Simulation summary

hexagonal InGaO3 (P63/mmc), +2% biaxial strain parallel to (0001)
functional: PET-OMAD-S (machine-learned potential)
energy relative to the unstrained structure: 8.139 meV/atom
⟨σ∥⟩ (tension positive): 5.382 GPa